Within r2SCAN meta-GGA, monoclinic Ca₂ZnNAs [P2₁/m] is found to have an effective mass of electrons of 0.72 m_e.